Calculated properties

Q: What does PBE0 give for a neutral Pb-on-S antisite defect (Pb_S) in Cs2Pb2STe2 (C2/m) (calculated in a cell of 28 atoms)?
A: The calculated width of the largest electronic gap close to E_F is 1.335 eV, the calculated E_LUMO − E_HOMO is 1.335 eV, the total spin moment m_s of the cell is 2 Bohr magnetons and the maximum local spin moment is 0.715 Bohr magnetons.

Q: What does HSEsol give for CdZn3Sn2O8 (R-3m)?
A: The calculated width of the largest electronic gap close to E_F is 1.900 eV and the calculated E_LUMO − E_HOMO is 1.900 eV.